KCoFeF$_{7}$ in Imma by r²SCAN+U => magnetic moment 0.10 Bohr magnetons per atom